Computed values

- freestanding (011)-oriented ZrO2 thin film 8 cation layers thick, cut from the ferroelectric orthorhombic Pca2_1 phase, c as the polar axis, uptake of 3 H2O per surface in a 38 Å² cell: one-shot HSE06 on r²SCAN+rVV10 orbitals and geometries (remark: not checked against measurements; sensitive to the arrangement of H; the k-mesh can miss a band edge) ionisation energy (polarization's positive face) 5.73 eV, ionisation energy (polarization's negative face) 7.79 eV, electron affinity (polarization's positive face) 1.48 eV, electron affinity (polarization's negative face) 3.54 eV, calculated band gap (counting any surface states) 4.25 eV
- freestanding (100)-oriented Hf0.5Zr0.5O2 thin film 7 cation layers thick, cut from the ferroelectric orthorhombic Pca2_1 phase, c-axis polarization, alternating hafnium and zirconium planes, uncovered surfaces: HSE06 on r²SCAN+rVV10 geometries (remark: this method missed its lab check; the k-mesh can miss a band edge) ionisation energy (from the bulk band edge, polarization's positive face) 8.52 eV, ionisation energy (from the bulk band edge, polarization's negative face) 8.77 eV
- freestanding (011)-oriented monoclinic HfO2 (P21/c) thin film with a thickness of 12 cation layers, unpassivated: r²SCAN+rVV10 (remark: not checked against measurements; the k-mesh can miss a band edge) ionisation energy (mean of both faces) 6.34 eV, electron affinity (mean of both faces) 1.85 eV, calculated band gap (counting any surface states) 4.50 eV